Calculated properties

Crystal & Symmetry & Case & Theory & Remark & Result \\
\hline
dissociation of adsorbed N2O into adsorbed N2 and O on O-precovered Rh(111) (9.9 O atoms per nm²) & - & in-plane cell area 1.01 nm² & harmonic transition-state theory on optB88-vdW//rev-vdW-DF2 & the same calculation in rev-vdW-DF2 missed its lab check on clean surfaces' barriers; the barrier may be far too high, as the path may not begin at the reactant's lowest pose; the layer rearranges into a higher form than its reference, and a lower one may exist; the search may have missed a lower arrangement of the layer & log10 of the forward rate constant in s⁻¹ (200 °C) 0.0; log10 of the forward rate constant in s⁻¹ (300 °C) 1.9; log10 of the forward rate constant in s⁻¹ (400 °C) 3.2; log10 of the reaction probability per collision from the gas (300 °C, if the layer doesn't block it) -9.9 \\
the reaction Si3H8* → SiH3SiH2SiH2* + H* on Si-terminated IrSi(011) (axes b < a < c) precovered with 2.5 CH2CHCH2 per nm² & - & 1.57 nm² cell & rev-vdW-DF2 & this method missed its lab check on clean surfaces' barriers; it may split as it lands; the saddle has no imaginary mode on a rigid slab; the layer rearranges into a higher form than its reference, and a lower one may exist; the saddle is mainly another motion than the bond's breaking & activation barrier from the adsorbed reactant 0.53 eV \\
protonolysis reaction Mo(CH2CHCH2)4(g) + N2H4(g) → Mo(CH2CHCH2)3(NH2NH)(g) + CH3CHCH2(g) & - & - & ωB97X-D3(BJ) & - & reaction entropy at 298 K and 1 bar 27.9 J/(mol K); zero-point contribution to the reaction enthalpy -5.2 kJ/mol \\
reaction cyclo[CH(Si)CHCHCHCH]* → (Cp)* + Si* on Ni/Si-terminated NiSi(010) (axes b < a < c) & - & - & harmonic transition-state theory on rev-vdW-DF2 & this method missed its lab check on barriers & log10 of the forward rate constant in s⁻¹ (200 °C) 8.8; log10 of the forward rate constant in s⁻¹ (300 °C) 9.7; log10 of the forward rate constant in s⁻¹ (400 °C) 10.3; log10 of the backward rate constant in s⁻¹ (300 °C, per site at unit coverages) 6.8 \\
diamond-cubic Ge & Fd-3m & C on Ge's site next to a vacancy of Ge, at the measured lattice, charge -2, spin 1, about Cs symmetry, nucleus: Ge with 4 Ge at 2.46 to 2.49 Å, 7.11 Å from the atom with the most spin, mean of 2 alike & DD-PBE0 on HSE06 geometries & - & net spin on the atom (in its Voronoi cell) 0.036 electrons \\
amorphous Ga2O3 & - & O atom (neighbours Ga at 1.84 Å (which has 4 O), Ga at 1.94 Å (6 O), Ga at 2.02 Å (6 O), Ga at 2.22 Å (5 O)), defect-free, quenched sample 8, 1 eV broadening, energy scale calibrated to ZnO's measured peak & r²SCAN with a full core hole & not checked against measurements; a learned potential made the glass & peak cross-section of the O K-edge absorption (1st of 3 peaks) 1.48 Mb; peak cross-section of the O K-edge absorption (2nd of 3 peaks) 0.72 Mb; peak cross-section of the O K-edge absorption (3rd of 3 peaks) 0.83 Mb \\
gaseous Nb(NtBu)H & - & name: (tert-butylimido)hydridoniobium & G0W0@ωB97X-D3(BJ)//ωB97X-D3(BJ) & not checked against measurements & binding energy of occupied level 7 (counted from the highest, with levels of like energy grouped) 12.0 eV; binding energy of occupied level 8 (counted from the highest, with levels of like energy grouped) 12.1 eV; binding energy of occupied level 9 (counted from the highest, with levels of like energy grouped) 13.0 eV; binding energy of occupied level 10 (counted from the highest, with levels of like energy grouped) 13.7 eV; binding energy of occupied level 11 (counted from the highest, with levels of like energy grouped) 15.0 eV; binding energy of occupied level 12 (counted from the highest, with levels of like energy grouped) 15.1 eV \\
platinum dialuminide & Fm-3m, cubic & Cd_Al center & r2SCAN & - & Bader charge of Cd 0.30 e; magnetic moment of Cd 0 μB; relaxation volume 6.5 Å³; shortest Cd-Pt distance 2.69 Å; shortest Cd-Al distance 2.97 Å \\
hydroxylated α-Al2O3(0001) surface bearing 15.3 bridging OH per nm² & - & reaction O-H* + P(NMe2)3 → O-P(NMe2)2* + HNMe2 (first ligand exchange), in-plane supercell area of 1.37 nm² & RPBE//r²SCAN+rVV10 & r2SCAN+rVV10 missed its lab check on barriers; a lower path may exist & activation barrier (from the adsorbed state) 2.95 eV; transition-state energy (relative to the separated reactants) 3.20 eV; reverse barrier (from the adsorbed products) 2.53 eV; overall barrier (largest rise from any state to a later one, desorption included) 3.20 eV \\
adsorbate-free Pd(111) & - & C atom (bonded to N and 2 C, and to Pd of the surface) of intact adsorbed aniline, adsorbate coverage of 0.95 per nm² & PBEsol ΔSCF on r²SCAN+rVV10 geometries & its lab check passed, but had no case like this & core-level C 1s binding energy (from the Fermi level, calibrated to one measured line) 285.61 eV \\
silicon & - & Ti_i center, charge 0, spin 1, about C3v symmetry, nucleus: Ti with 10 Si at 2.43 to 2.78 Å, part of the defect and with the most spin & DD-PBE0 on HSE06 geometries & not checked against measurements; the ground state is unsure & quadrupole coupling eQVzz/h of ⁴⁷Ti -6.94 MHz \\
W replacing Ga near the interface of an amorphous HfO2 layer on amorphous InGa3Zn2O8 & - & z = 1.5 Å into amorphous InGa3Zn2O8, with z = 0 at interface 1 & TASK & one site in one model; one charge is only metastable; the glass itself may hold the carrier; includes a wider rearrangement of the stack & transition level above valence band of amorphous InGa3Zn2O8 (+3/+2) 3.03 eV; transition level above valence band of amorphous InGa3Zn2O8 (+2/0) 3.59 eV \\
InGaZnO4 (amorphous, quench rate = 3 K/ps) & - & Ga atom (bonded to 4 O; 3.81 Å from the defect) at an O vacancy (charge +2; the missing O was bonded to 1 In and 1 Ga; nearest metals In at 2.3 Å, Zn at 2.9 Å, Ga at 3.1 Å, In at 3.2 Å and In at 3.3 Å) & HSE06 on r²SCAN geometries & such values missed their lab check; a learned potential made the glass; includes a lasting rearrangement of the glass; the sign means little, as η is near 1 & quadrupole coupling C_Q of ⁷¹Ga 14.1 MHz \\
sinoite (disilicon dinitride oxide) & - & substitutional vanadium impurity at the Si site, charge -1, spin 1, about C1 symmetry, nucleus: Si with 1 O at 1.63 Å and 3 N at 1.67 to 1.74 Å, 3.02 Å from the atom with the most spin & HSE06 & the isotropic part lacks core polarization & principal ²⁹Si hyperfine value (smallest in size) -10.6 MHz; principal ²⁹Si hyperfine value (middle in size) -10.7 MHz; principal ²⁹Si hyperfine value (largest in size) -13.4 MHz \\
the reaction SiH2Cl2* → SiH2Cl* + Cl* on Si-terminated tetragonal WSi2(112) precovered with 8.0 Cl per nm² & - & 1.24 nm² cell & harmonic transition-state theory on optB88-vdW//rev-vdW-DF2 & the same calculation in rev-vdW-DF2 missed its lab check on clean surfaces' barriers; the layer has a lower arrangement that the search missed; the barrier may be too high, as the path starts above the reactants' lowest state; the surface itself rearranges; counts from the reactant's rearranged layer; the top may be too high, as its layer is in a higher form than the reactant's; may include a further rebuilding of the surface & log10 of the reaction probability per collision from the gas (300 °C, if the layer doesn't block it) -19.6 \\
reaction Ru(chd)(CO)2* → Ru(chd)(CO)* + CO* on Al/Ru-terminated RuAl(110) & - & chd: 1,3-cyclohexadiene & r²SCAN+rVV10//rev-vdW-DF2 & the same calculation in rev-vdW-DF2 missed its lab check; no saddle was found on the path; the slab's lower magnetic state isn't used & energy of the proposed path's top above the adsorbed reactant 0.11 eV \\
YF3(010) & - & ligand transfer F* + Si(CH3)4 → CH3* + SiF(CH3)3, which hands CH3 to a top Y atom (originally bonded to 8 F), surface area of 1.66 nm² per cell & r²SCAN+rVV10 & not checked against measurements & adsorption energy before reaction (negative if bound) -0.44 eV; reaction energy (from the separated reactants to the separated products) 1.27 eV; reaction energy (from the separated reactants to the adsorbed products, before desorption) 0.50 eV; desorption energy of the gaseous product 0.77 eV \\
WCl5/Ni(111), clean surface & - & associative (non-dissociative) adsorption at 1.20 nm⁻² & vdW-DF2 & - & shortest bond from adsorbate W to surface Ni 2.44 Å \\
polar orthorhombic Hf0.5Zr0.5O2 (space group Pca2_1) with 6.25% of the cations replaced by Al and 6.25% by Ta & - & ε = -2% (biaxial), (001) film, Hf14Zr14Al2Ta2O64 SQS supercell, uniform P reversal, spacer and polar layers trading places & r²SCAN+rVV10 & this method missed its lab check; real films switch at far lower fields & intrinsic coercive field from the path's steepest slope (forward) 15.3 MV/cm; intrinsic coercive field from the path's steepest slope (backward) 13.3 MV/cm \\
gaseous NbF5(PH3) & - & name: pentafluoro(phosphine)niobium & binary-encounter-Bethe (BEB) theory on G0W0 levels//ωB97X-D3(BJ) & not checked against measurements & peak total electron-impact ionization cross section 13.9 Å²; electron energy at the peak of the ionization cross section 102 eV \\
Si-C bond scission of SiF3-CH2F by water in aqueous solution (cluster model of an as-made or plasma-exposed low-k film) & - & alternative associative route rather than the lowest found, in neat water with 3 additional explicit waters & PBE0-D3(BJ)/SMD//B3LYP-D4 & this method missed its lab check; rough, as a constrained structure stands in for a saddle & Gibbs energy barrier at 25 °C (largest rise from the reactants or any minimum reached first) 129.3 kJ/mol \\
amorphous Zr2Al2O7 & - & reaction Zr-O + NH3 → Zr-NH2 + H-O of one molecule with one Zr-O bond, at one 2.03 Å bond picked for a low transition state and for a low product, with the attacked Zr bonded to 7 O, and the leaving O to 1 Al and 2 Zr at angles of 104° and 129° to the bond & r²SCAN+rVV10 & a learned potential made the glass; other bonds change too & zero-point correction to the energy of the molecule beside the bond before it reacts (relative to the free gas and the empty glass) 0.18 eV \\
Si:V (Fd-3m, [V] = 3.9×10²⁰ cm⁻³, 0.781% of Si sites) & - & periodic arrangement of neutral dopant atoms, cell size and shape as in the undoped r2SCAN bulk & r2SCAN & not checked against measurements & computed change in the band gap from the dopants' lattice strain alone 0.004 eV \\
(0001) surface of β-Si3N4 terminated by Cl (6.0 nm⁻²) and NH (6.0 nm⁻²) & - & etch step (*N)2(*NH)SiCl + HCl(g) + H2O(g) → (*N)2SiCl2···*NH2 + H2O(g) (HCl adding across the Si-N back bond (to *NH), with H2O as the proton's relay), simulation cell of 1.50 nm² & HSE06-D3(BJ)//r²SCAN+rVV10 with a CCSD(T) cluster correction & not checked against measurements; the by-product is still bonded & reaction energy (from the separated reactants to the adsorbed products, before desorption) 1.63 eV; desorption energy of the gaseous product 0.24 eV \\